DFT results

Formula; Space group; System; Method; Remark; Result
triclinic DyPSe3S; No. 2; substitutional nitrogen on the sulfur site (N_S), in the growth that favours it most; r²SCAN+rVV10 with HSE06 band edges; -; "formation energy E_f of the defect with charge +1 for a Fermi level at the top of the valence band 1.37 eV; formation energy E_f of the defect with charge 0 for a Fermi level at the top of the valence band 1.75 eV; formation energy E_f of the defect with charge -1 for a Fermi level at the top of the valence band 2.63 eV"
marcasite-type ruthenium diantimonide; No. 58; substitutional carbon on the antimony site (C_Sb), in the growth that favours it most; r²SCAN with HSE06 band edges; further charges may be stable; "formation energy E_f of the defect with charge +3 for a Fermi level at the top of the valence band 3.73 eV; formation energy E_f of the defect with charge +2 for a Fermi level at the top of the valence band 3.27 eV; formation energy E_f of the defect with charge +1 for a Fermi level at the top of the valence band 2.92 eV; formation energy E_f of the defect with charge -1 for a Fermi level at the top of the valence band 4.07 eV"
monoclinic Ca2Ti3O8; No. 12; substitutional lithium on the calcium site (Li_Ca), in the growth that favours it most; r²SCAN with HSE06 band edges; -; "formation energy E_f of the defect with charge +2 for a Fermi level at the top of the valence band 0.20 eV; formation energy E_f of the defect with charge +1 for a Fermi level at the top of the valence band 1.01 eV; formation energy E_f of the defect with charge -1 for a Fermi level at the top of the valence band 3.05 eV"
orthorhombic aluminum tetraoxycarbide; No. 36; aluminum vacancy (V_Al), site 8b at 0.23 0.34 0.79, in the growth that favours it most; r²SCAN with HSE06 band edges; further charges may be stable; "formation energy E_f of the defect with charge +3 for a Fermi level at the top of the valence band 4.72 eV; formation energy E_f of the defect with charge +2 for a Fermi level at the top of the valence band 5.45 eV; formation energy E_f of the defect with charge +1 for a Fermi level at the top of the valence band 6.61 eV; formation energy E_f of the defect with charge 0 for a Fermi level at the top of the valence band 9.25 eV; formation energy E_f of the defect with charge -1 for a Fermi level at the top of the valence band 11.07 eV; formation energy E_f of the defect with charge -2 for a Fermi level at the top of the valence band 13.43 eV"